DFT results

We ran r2SCAN+rVV10 with HSE06 band edges on the RbLuS₂ (101̄4)/BaAgP (112̄0) heterojunction and found that its VBO (RbLuS₂ relative to BaAgP) is -1.88 eV and its CBO (RbLuS₂ relative to BaAgP) is 0.618 eV.